DFT results

compound, system, functional, "calculated direct gap Eg,dir [eV]"
Cd₄ZnS₅, "slab cut parallel to the (010) plane, around 10 Å thick, {110} surface in the parent cubic setting", HSEsol, 2.613